First-principles data

[r2SCAN meta-GGA] a-InGaZnO (In:Ga:Zn = 1:3:6), O atom (bonded to 4 Zn; 3.48 Å from the defect) at interstitial H (charge -1; as H on metal; nearest metals Zn at 1.6 Å, Zn at 1.8 Å, Ga at 2.5 Å, Zn at 3.1 Å and Zn at 3.3 Å) (remark: not checked against measurements; a learned potential made the glass; usually not the lowest form at this charge; without the cell's charged background, about 0.2 eV higher per unit of positive charge; with the core hole its sign may differ): initial-state O 1s core-level binding energy shift relative to the O average in the defect-free film = 0.26 eV, O 1s binding energy shift without final-state effects, relative to the same atom in the absence of the defect = 0.07 eV